DFT results

formula; case; method; remark; initial-state O 1s binding-energy shift (relative to its element's mean in the defect-free film) [eV]; initial-state O 1s binding-energy shift (relative to the same atom without the defect) [eV]
melt-quenched amorphous InGaZnO₄ (quench rate 3 K/ps); "O atom (bonded to 2 In and 2 Zn; 3.48 Å from the defect) at interstitial H (charge -1; as H on metal; nearest metals Zn at 1.8 Å, In at 1.9 Å, Zn at 2.5 Å, In at 3.4 Å and Zn at 3.5 Å)"; DFT (r2SCAN); "not checked against measurements; a learned potential made the glass; usually not the lowest form at this charge; includes a lasting rearrangement of the glass; without the cell's charged background, about 0.2 eV higher per unit of positive charge; with the core hole its sign may differ"; 0.15; 0.20
amorphous mixed oxide of indium, gallium and zinc in the atomic proportions 2:1:1; "O atom (neighbours Zn at 1.95 Å (which has 4 O), In at 2.03 Å (6 O), In at 2.06 Å (5 O); 2.58 Å from the defect) at interstitial H (charge -1; as H on metal; nearest metals Ga at 1.6 Å, In at 2.1 Å, Ga at 2.9 Å, Ga at 3.3 Å and Ga at 3.7 Å)"; DFT (r2SCAN); "not checked against measurements; a learned potential made the glass; usually not the lowest form at this charge; includes a lasting rearrangement of the glass; without the cell's charged background, about 0.2 eV higher per unit of positive charge; with the core hole its sign may differ"; -0.47; -0.43
amorphous mixed oxide of indium, gallium and zinc in the atomic proportions 10:1:1; "O atom (bonded to 3 In and 1 Zn; 3.12 Å from the defect) at an O vacancy holding two H (charge 0; as two H on metals; the missing O was bonded to 2 In, 1 Ga and 1 Zn; nearest metals Ga at 2.2 Å, Zn at 2.2 Å, In at 2.2 Å, In at 2.3 Å and In at 3.6 Å)"; DFT (r2SCAN); "not checked against measurements; a learned potential made the glass; with the core hole its sign may differ"; 0.33; 0.17
amorphous mixed oxide of indium, gallium and zinc in the atomic proportions 4:2:3; "O atom (bonded to 2 In and 1 Ga; 3.41 Å from the defect) at an O vacancy holding one H (charge +1; as H on metal; the missing O was bonded to 3 In; nearest metals In at 2.0 Å, In at 2.5 Å, Zn at 2.8 Å, In at 2.9 Å and In at 3.3 Å)"; DFT (r2SCAN); "not checked against measurements; a learned potential made the glass; without the cell's charged background, about 0.2 eV higher per unit of positive charge; with the core hole its sign may differ"; 0.15; 0.03
amorphous In-Ga-Zn oxide (In:Ga:Zn = 4:1:1); "O atom (bonded to 2 In and 1 Ga; 2.60 Å from the defect) at an O vacancy (charge +2; the missing O was bonded to 2 In, 1 Ga and 1 Zn; nearest metals Ga at 2.3 Å, In at 2.3 Å, In at 2.5 Å, Zn at 2.7 Å and In at 3.6 Å)"; DFT (r2SCAN); "not checked against measurements; a learned potential made the glass; includes a lasting rearrangement of the glass; without the cell's charged background, about 0.2 eV higher per unit of positive charge; with the core hole its sign may differ"; -0.32; 0.10
amorphous In2O3; "O atom (bonded to 4 In; 3.02 Å from the defect) at an O vacancy holding two H (charge 0; as two H on metals; the missing O was bonded to 4 In; nearest metals In at 2.1 Å, In at 2.4 Å, In at 2.7 Å, In at 2.8 Å and In at 3.5 Å)"; DFT (r2SCAN); "not checked against measurements; a learned potential made the glass; includes a lasting rearrangement of the glass; with the core hole its sign may differ"; 0.17; 0.16
amorphous In-Ga-O with In:Ga = 3:1; "O atom (bonded to 4 In; 3.56 Å from the defect) at an O vacancy (charge +2; the missing O was bonded to 3 In; nearest metals In at 2.3 Å, In at 2.4 Å, In at 2.5 Å, In at 2.8 Å and Ga at 3.7 Å)"; DFT (r2SCAN); "not checked against measurements; a learned potential made the glass; without the cell's charged background, about 0.2 eV higher per unit of positive charge; with the core hole its sign may differ"; 0.21; 0.09
amorphous mixed oxide of indium, gallium and zinc in the atomic proportions 1:3:2; "O atom (bonded to 1 In, 1 Ga and 1 Zn; 2.75 Å from the defect) at interstitial H (charge -1; as a hydroxyl; nearest metals Zn at 2.2 Å, Ga at 2.5 Å, Ga at 2.7 Å, In at 2.8 Å and Ga at 3.0 Å)"; DFT (r2SCAN); "not checked against measurements; a learned potential made the glass; it may ionize in a larger cell; metals trap two of the electrons, and in HSE06 such forms are almost never as stable as charge +1; includes a lasting rearrangement of the glass; without the cell's charged background, about 0.2 eV higher per unit of positive charge; with the core hole its sign may differ"; -0.40; -0.12